With r2SCAN ΔSCF on r2SCAN+rVV10 geometries, we obtain for a surface Al atom (bonded to 4 O, and to Cl of the adsorbate; 1.0 Å below the adsorbate-free surface's top heavy atom) beside reacted TiCl4 (split into Cl3Ti (on Al and O) and Cl (on Al)) on bare non-crystalline Al2O3 (θ = 0.90 nm⁻²) (remark: its lab check passed, but had no case like this; one small patch, and a learned potential made the glass; other products may be lower) an Al 2p3/2 CLS relative to the substrate component of 0.39 eV, a ΔBE_initial(Al 2p3/2) vs. substrate peak of 0.48 eV and a screening component of the substrate-referenced aluminum 2p3/2 binding-energy shift of -0.09 eV.